reaction Ru(Me-amd)* → Ru(CH3NC(CH3)NCH2)* + H* on Ru(0001), Me-amd: N,N'-dimethylacetamidinate
functional: RPBE//rev-vdW-DF2
activation energy from the adsorbed reactant: 0.65 eV